Simulation summary

Compound & Symmetry & Functional & Result \\
\hline
rubidium potassium zinc fluoride (Rb4KZn3F12) & Im-3m & DFT-r2SCAN & Zn–F nearest-neighbor distance 1.85 Å; K–F nearest-neighbor distance 2.41 Å; Rb–F nearest-neighbor distance 3.01 Å \\
Ca$_2$Pd$_5$Au$_5$ & Pmmm & DFT-r2SCAN & first-neighbor distance r(Pd–Pd) 2.70 Å; Pd–Au nearest-neighbor distance 2.73 Å; Ca–Au nearest-neighbor distance 3.07 Å \\
RbCdMnBr$_5$ & C2/c & r²SCAN+U+rVV10 & Mn–Br nearest-neighbor distance 2.50 Å; Cd–Br nearest-neighbor distance 2.65 Å; Rb–Br nearest-neighbor distance 3.34 Å \\
Pb2Cu7(AsO4)6 & P-1 & DFT-r2SCAN & As–O nearest-neighbor distance 1.67 Å; Cu–O nearest-neighbor distance 1.91 Å; Pb–O nearest-neighbor distance 2.48 Å \\
SrMgZn$_2$Ga & I4mm & DFT-r2SCAN & Zn–Ga nearest-neighbor distance 2.56 Å; Mg–Zn nearest-neighbor distance 2.72 Å; Sr–Zn nearest-neighbor distance 3.42 Å \\
Sc$_5$PtAu$_4$ & P4/mmm & DFT-r2SCAN & Sc–Pt nearest-neighbor distance 2.86 Å; Sc–Au nearest-neighbor distance 2.92 Å \\
YZr2RhPt2Zn3 & Amm2 & DFT-r2SCAN & Rh–Zn nearest-neighbor distance 2.55 Å; Pt–Zn nearest-neighbor distance 2.63 Å; Zr–Pt nearest-neighbor distance 2.81 Å; Y–Pt nearest-neighbor distance 2.90 Å \\
HgNiPuO$_6$ & C2/c & r²SCAN+U & Ni–O nearest-neighbor distance 1.86 Å; Pu–O nearest-neighbor distance 1.88 Å; Hg–O nearest-neighbor distance 2.02 Å \\
CsTl$_2$Sb$_2$Cl$_9$ & P-3m1 & r²SCAN+rVV10 & Sb–Cl nearest-neighbor distance 2.51 Å; Tl–Cl nearest-neighbor distance 3.39 Å; Cs–Cl nearest-neighbor distance 3.68 Å \\
MgPdPt$_2$B & P4/mmm & DFT-r2SCAN & Pt–B nearest-neighbor distance 2.07 Å; Pd–B nearest-neighbor distance 2.13 Å; Mg–Pd nearest-neighbor distance 2.92 Å \\
Sr$_3$Mg$_7$Sn$_4$ & C2/m & DFT-r2SCAN & Mg–Sn nearest-neighbor distance 2.90 Å; Sr–Sn nearest-neighbor distance 3.44 Å \\
Zr$_2$NbAg & P4/mmm & DFT-r2SCAN & Zr–Nb nearest-neighbor distance 2.93 Å; Zr–Ag nearest-neighbor distance 3.02 Å \\
Ti4Ta2Nb2W & P-1 & DFT-r2SCAN & Ti–W nearest-neighbor distance 2.66 Å; Ta–W nearest-neighbor distance 2.73 Å; Ta–Nb nearest-neighbor distance 2.79 Å \\
CsFeTi$_2$O$_6$ & C2/c & r²SCAN+U & Ti–O nearest-neighbor distance 1.80 Å; Fe–O nearest-neighbor distance 1.85 Å; Cs–O nearest-neighbor distance 2.98 Å \\
Sc$_2$Pd$_3$Cu$_4$ & C2/m & DFT-r2SCAN & first-neighbor distance r(Cu–Cu) 2.64 Å; Sc–Pd nearest-neighbor distance 2.66 Å \\
Mg$_6$Zn$_5$In & P2/m & DFT-r2SCAN & Mg–Zn nearest-neighbor distance 2.80 Å; Mg–In nearest-neighbor distance 2.96 Å \\
CaZnGe & P6$_3$/mmc & DFT-r2SCAN & Zn–Ge nearest-neighbor distance 2.44 Å; Ca–Ge nearest-neighbor distance 3.21 Å; Ca–Zn nearest-neighbor distance 3.23 Å \\
Ca$_2$Fe(BO$_3$)$_2$ & P-1 & r²SCAN+U & B–O nearest-neighbor distance 1.36 Å; Fe–O nearest-neighbor distance 2.05 Å; Ca–O nearest-neighbor distance 2.38 Å \\
Hf$_2$Ru$_5$GaB$_2$ & P4/mbm & DFT-r2SCAN & Ru–B nearest-neighbor distance 2.19 Å; Ru–Ga nearest-neighbor distance 2.60 Å; Hf–B nearest-neighbor distance 2.63 Å \\
ZnCoRhO$_4$ & Imma & r²SCAN+U & Co–O nearest-neighbor distance 1.91 Å; Zn–O nearest-neighbor distance 1.96 Å; Rh–O nearest-neighbor distance 2.02 Å \\
Na$_2$RhP$_2$ & P4/mbm & DFT-r2SCAN & first-neighbor distance r(P–P) 2.22 Å; Rh–P nearest-neighbor distance 2.35 Å; Na–P nearest-neighbor distance 2.86 Å \\
DyS & Fm-3m & DFT-r2SCAN & Dy–S nearest-neighbor distance 2.75 Å \\
MgAgSb & I-4c2 & DFT-r2SCAN & Ag–Sb nearest-neighbor distance 2.86 Å; first-neighbor distance r(Ag–Ag) 2.87 Å; Mg–Ag nearest-neighbor distance 2.90 Å \\
MnRuPdAl & F-43m & DFT-r2SCAN & Mn–Pd nearest-neighbor distance 2.62 Å; Mn–Ru nearest-neighbor distance 2.62 Å; Ru–Al nearest-neighbor distance 2.62 Å \\